DFT results

formula; symmetry; functional; palladium electric field gradient (Vzz) [×10²¹ V/m²]; Pd quadrupolar asymmetry parameter ηQ; abs(CQ) for Pd [MHz]; maximum palladium nuclear quadrupole resonance (NQR) frequency [MHz]
Y2PdPtIn4; Amm2; r2SCAN meta-GGA; 3.33; 0.33; 53.2; 15.6